{"formula": "KSiF5", "sg": "Imm2", "xc": "r2SCAN meta-GGA", "m_e*[010] [m_0]": 0.62, "electron effective mass along the c axis [m_0]": 0.64, "electron m* (∥ a) [m_0]": 0.66}
{"formula": "Cu5SnO4(BO3)2", "sg": "P2_1/c", "xc": "r2SCAN+U", "minimum B–O interatomic distance [Å]": 1.36, "minimum Cu–O interatomic distance [Å]": 1.88, "minimum Sn–O interatomic distance [Å]": 2.02}
{"formula": "RbK2UTe4", "sg": "P2/m", "xc": "r2SCAN+rVV10", "electric field gradient V_zz at Rb [×10²¹ V/m²]": -3.14, "η_Q(Rb)": 0.59, "Rb quadrupolar coupling constant C_Q (absolute value) [MHz]": 10.1, "highest NQR transition frequency for Rb [MHz]": 5.35}
{"formula": "MnAu2Zn5", "sg": "I4/mmm", "xc": "r2SCAN meta-GGA", "net magnetization [Bohr magnetons per atom]": 0.00}